Computed values

HSE06 run on HfSiO4 [I41/amd], Ni on Hf's site, charge 0, spin 1, about C1 symmetry, nucleus: O with 1 Si at 1.62 Å, 1 Ni at 2.12 Å and 1 Hf at 2.17 Å, 2.12 Å from the atom with the most spin finished: a_iso(¹⁷O) = -21.7 MHz, ¹⁷O dipolar hyperfine coupling T (A∥ = a_iso + 2T) = -3.17 MHz, e²qQ/h for ¹⁷O = 3.52 MHz, nuclear quadrupole coupling asymmetry η = 0.59, Voronoi atomic spin population ρ = 0.028 electrons, s-projected spin magnetization within the atom's PAW sphere = 0.005 electrons
DD-PBE0 on HSE06 geometries run on hexagonal lanthanum oxide, (Hf_La–Hf_La) defect complex, charge +1, spin 1/2, about C1 symmetry, nucleus: O with 1 Hf at 2.05 Å and 3 La at 2.39 to 2.46 Å, 2.05 Å from the atom with the most spin, mean of 2 alike (remark: this charge is never the stable one) finished: a_iso(¹⁷O) = -4.04 MHz, ¹⁷O dipolar hyperfine coupling T (A∥ = a_iso + 2T) = -4.45 MHz, Voronoi atomic spin population ρ = 0.068 electrons
PBEsol on HSE06 geometries run on corundum (alumina), Pd_Al, charge -1, spin 1, about C3 symmetry, nucleus: O with 4 Al at 1.82 to 2.01 Å, 4.22 Å from the atom with the most spin, mean of 3 alike finished: a_iso(¹⁷O) = -2.61 MHz, ¹⁷O dipolar hyperfine coupling T (A∥ = a_iso + 2T) = -0.62 MHz, Voronoi atomic spin population ρ = 0.007 electrons
DD-PBE0 on HSE06 geometries run on wurtzite zinc oxide, (Li_Zn–Na_Zn) defect complex, charge -1, spin 1/2, about C1 symmetry, nucleus: O with 1 Li at 1.93 Å and 3 Zn at 1.93 to 1.95 Å, 2.92 Å from the atom with the most spin finished: a_iso(¹⁷O) = -9.40 MHz, ¹⁷O dipolar hyperfine coupling T (A∥ = a_iso + 2T) = -9.75 MHz, e²qQ/h for ¹⁷O = 2.55 MHz, Voronoi atomic spin population ρ = 0.055 electrons
DD-PBE0 on HSE06 geometries run on orthorhombic disilicon dinitride oxide (Si2N2O) [Cmc21, #36], (Al_Si–B_Si) defect complex, charge +1, spin 3/2, about C1 symmetry, nucleus: O with 2 Si at 1.60 to 1.64 Å, 4.62 Å from the atom with the most spin finished: a_iso(¹⁷O) = -4.22 MHz, ¹⁷O dipolar hyperfine coupling T (A∥ = a_iso + 2T) = -1.65 MHz, e²qQ/h for ¹⁷O = -5.17 MHz, Voronoi atomic spin population ρ = 0.025 electrons
DD-PBE0 on HSE06 geometries run on monoclinic zirconia [P21/c, #14], (C_O–Sr_Zr) defect complex, charge -1, spin 1/2, on the O site with 3 Zr at a mean 2.09 Å, about C1 symmetry, nucleus: O with 4 Zr at 2.13 to 2.27 Å, 2.71 Å from the atom with the most spin finished: a_iso(¹⁷O) = -5.56 MHz, ¹⁷O dipolar hyperfine coupling T (A∥ = a_iso + 2T) = -1.87 MHz, e²qQ/h for ¹⁷O = -0.86 MHz, Voronoi atomic spin population ρ = 0.013 electrons
DD-PBE0 on HSE06 geometries run on baddeleyite-type hafnium oxide, (Nb_Hf–Zr_Hf) defect complex, charge -1, spin 1, about C1 symmetry, nucleus: O with 3 Hf at 2.12 to 2.20 Å and 1 Nb at 2.25 Å, 2.25 Å from the atom with the most spin finished: a_iso(¹⁷O) = 1.55 MHz, ¹⁷O dipolar hyperfine coupling T (A∥ = a_iso + 2T) = 1.02 MHz, e²qQ/h for ¹⁷O = -1.04 MHz, Voronoi atomic spin population ρ = 0.048 electrons
r2SCAN on HSE06 geometries run on rutile (titanium dioxide), Os_Ti, charge +2, spin 1, about C2h symmetry, nucleus: O with 1 Os at 1.95 Å and 2 Ti at 2.00 to 2.01 Å, 1.95 Å from the atom with the most spin, mean of 2 alike (remark: in a test radical the isotropic part was over 25% off the all-electron value) finished: a_iso(¹⁷O) = -7.98 MHz, ¹⁷O dipolar hyperfine coupling T (A∥ = a_iso + 2T) = 5.26 MHz
r2SCAN on HSE06 geometries run on HfZrO4 [Pc], F on O's site next to Ga on Hf's site, polar orthorhombic phase, Hf and Zr in alternate (001) planes, charge +1, spin 1/2, on the O site with 2 Hf and 1 Zr at a mean 2.11 Å, about C1 symmetry, nucleus: O with 1 Ga at 1.95 Å and 2 Zr at 2.05 to 2.20 Å, 2.76 Å from the atom with the most spin (remark: a lower, rearranged state exists; in a test radical the isotropic part was over 25% off the all-electron value) finished: a_iso(¹⁷O) = -5.59 MHz, ¹⁷O dipolar hyperfine coupling T (A∥ = a_iso + 2T) = -6.40 MHz
DD-PBE0 on HSE06 geometries run on rutile GeO2 [P42/mnm], Al on Ge's site next to Al on Ge's site, charge -1, spin 1/2, about Cs symmetry, nucleus: O with 1 Ge at 1.97 Å and 2 Al at 1.97 to 2.01 Å, with the most spin finished: a_iso(¹⁷O) = -53.3 MHz, ¹⁷O dipolar hyperfine coupling T (A∥ = a_iso + 2T) = -125 MHz, e²qQ/h for ¹⁷O = -12.2 MHz, Voronoi atomic spin population ρ = 0.818 electrons
PBEsol on HSE06 geometries run on β-gallium oxide [C2/m, #12], (Mg_Ga–Mg_Ga) defect complex, charge 0, spin 1, on the Ga site with 4 O at a mean 1.84 Å and the Ga site with 6 O at a mean 2.00 Å, about C1 symmetry, nucleus: O with 2 Ga at 1.90 to 2.05 Å and 1 Mg at 1.99 Å, 3.17 Å from the atom with the most spin finished: a_iso(¹⁷O) = -17.4 MHz, ¹⁷O dipolar hyperfine coupling T (A∥ = a_iso + 2T) = -40.2 MHz, e²qQ/h for ¹⁷O = -5.84 MHz, Voronoi atomic spin population ρ = 0.523 electrons
HSE06 run on bixbyite yttrium oxide, (Ge_Y–Hf_Y) defect complex, charge -1, spin 1/2, on the Y site with 6 O at a mean 2.28 Å and the Y site with 6 O at a mean 2.28 Å, about C1 symmetry, nucleus: O with 1 Hf at 2.05 Å and 2 Y at 2.26 to 2.27 Å, 3.18 Å from the atom with the most spin finished: a_iso(¹⁷O) = -11.7 MHz, ¹⁷O dipolar hyperfine coupling T (A∥ = a_iso + 2T) = -2.56 MHz, Voronoi atomic spin population ρ = 0.025 electrons, s-projected spin magnetization within the atom's PAW sphere = 0.001 electrons, local p-channel spin population (PAW-sphere projection) = 0.012 electrons